{"compound": "Zn5SeS4(1110) surface", "space_group": "I-4m2, #119", "system": "terminated by Zn5SeS4 over Zn5SeS4, from the bulk band edges", "method": "HSE06 hybrid DFT", "ionisation energy [eV]": 6.6}
{"compound": "ZnSnSbP(001) surface", "space_group": "Cc, #9", "system": "terminated by half a plane of SbP over ZnSn, from the bulk band edges", "method": "r2SCAN+rVV10", "ionisation energy [eV]": 4.8}
{"compound": "Cd7ZnTe8(210) surface", "space_group": "F-43m, #216", "system": "terminated by Te (out of 3 Te) over Te, from the bulk band edges", "method": "r2SCAN+rVV10", "ionisation energy [eV]": 5.9}
{"compound": "Cd2TeSe", "space_group": "P-4m2", "system": "(112) surface, ending in Cd over CdTeSe, from the bulk band edges", "method": "HSE06 hybrid DFT", "ionisation energy [eV]": 5.9}
{"compound": "CsOH·3H2O", "space_group": "P21/c", "system": "(10-1) surface, ending in H over CsH, from the bulk band edges", "method": "r2SCAN+rVV10", "ionisation energy [eV]": 6.0}
{"compound": "C10H18O4Sn2(011) surface", "space_group": "P-1, #2", "system": "terminated by 2 H over H (out of H2C2O), C (out of H2C2), C (out of H2C), half a plane of H, SnH2, half a plane of H, H, 2 H (out of H2C), H2C (out of H2C2), HC2O (out of H2C2O), H and HO, from the bulk band edges", "method": "r2SCAN+rVV10", "ionisation energy [eV]": 4.8}
{"compound": "hexagonal Mg3BN3(11-20) surface", "system": "terminated by Mg3BN3 over Mg3BN3, from the bulk band edges", "method": "r2SCAN meta-GGA", "ionisation energy [eV]": 4.3}
{"compound": "huntite-type HoAl3(BO3)4(10-11) surface", "system": "terminated by O over O and B, from the bulk band edges", "method": "HSE06 hybrid DFT", "remark": "4f levels left out", "ionisation energy [eV]": 8.7}